Calculated properties

compound & space group & system & functional & remark & result \\
\hline
RhSi & Pnma & Sn on Si's site & r2SCAN & - & partial charge on tin from Bader analysis 0.76 e; local magnetic moment on Sn 0 μ_B; relaxation volume ΔV_rel 9.4 Å³; shortest tin-rhodium distance 2.57 Å; shortest tin-silicon distance 2.76 Å \\
Si(001)-2×1 with the top layer replaced by Ge, clean elsewhere & - & band of the Ge-H stretch of GeH bonded to Ge and two Si (one mode per cell) at the reacting site after the step SiH2* → SiH* + H* (bridging neighbouring atoms of two dimers in one row (Ge and Ge)), 2.4 nm² cell & rev-vdW-DF2 & the product may have lower forms & harmonic vibrational frequency 1966 cm⁻¹ \\
amorphous indium-zinc oxide (2:1 In:Zn) & - & O atom (bonded to 2 In and 1 Zn; to 3 In and 1 Zn without the defect; 3.68 Å from the defect) at interstitial H (charge -1; as a hydroxyl; nearest metals Zn at 2.5 Å, In at 2.6 Å, In at 2.6 Å, Zn at 2.7 Å and In at 2.9 Å) & HSE06 on r2SCAN geometries & such values missed their lab check; a learned potential made the glass; it may ionize in a larger cell; metals trap two of the electrons, and in HSE06 such forms are almost never as stable as charge +1; includes a lasting rearrangement of the glass & ¹⁷O QCC (C_Q) 4.31 MHz \\
P at the coincidence interface of Ru(0001) with two sheets of graphene & - & one solute atom per 0.82 nm², matched at 13:16 surface cells, rotated by 13.9°, graphene strained by -1% and -1% & rev-vdW-DF2 & not checked against measurements; an idealized interface, with no sites tried inside the graphene & lowest segregation energy, referenced to a substitutional site in bulk Ru (negative values favour segregation) -1.80 eV \\
monoclinic zirconia & - & nearest-neighbor Ta_Zr–Ge_Zr pair, charge -1, atom: Ta with 7 O at 1.96 to 2.27 Å, part of the defect & r2SCAN ΔSCF & such values missed their lab check, which had only other elements; the frozen core may make Ta's shifts 10 to 20% too large & Ta 4f binding energy minus that of tantalum substituting for zirconium in charge state +1 -0.73 eV; initial-state contribution to the Ta 4f core-level shift relative to substitutional Ta on the Zr site in charge state +1 -0.54 eV; Ta 4f XPS shift due to final-state effects (referenced to tantalum substituting for zirconium in the +1 charge state) -0.19 eV \\
AlN(10-10), with one NH2 on each top Al and one H on each top N & - & C atom (in C2H3O2, which has no bond to the surface; bonded to 3 H and C) of reacted acetic acid (split into C2H3O2 (with no bond to the surface) and H (on N)), coverage 1.08 per nm² & r2SCAN+rVV10 & other products may be lower & bonded C–H distance 1.09 Å; length of the C–C bond 1.51 Å; height relative to the topmost heavy atom of the surface before adsorption 2.7 Å \\
hydrogen interstitial defect in a-In-Ge-O, In/Ge = 5/1 & - & - & r2SCAN & a learned potential made the glass; not checked against measurements; some of its traps are shallow in r2SCAN, and may ionise in a larger cell & SD over sites of E(OH beside 2 trapped e⁻) − E(hydride) at q = -1 0.41 eV \\
isolated Cr adatom on Ru(0001) at an A step (square microfacet) & - & - & transition-state theory on r2SCAN+rVV10 with PBEsol's prefactor & this method missed its lab check on barriers; functionals disagree on its spin; the slab's magnetism may be an artefact; the prefactor is assumed, and may be tenfold off & step-down rate per path via exchange with a step-edge atom at 25 °C 19 s⁻¹; step-down rate per path via exchange with a step-edge atom at 100 °C 4400 s⁻¹; step-down rate per path via exchange with a step-edge atom at 250 °C 2.1e+06 s⁻¹; step-down rate per path via exchange with a step-edge atom at 400 °C 6.6e+07 s⁻¹ \\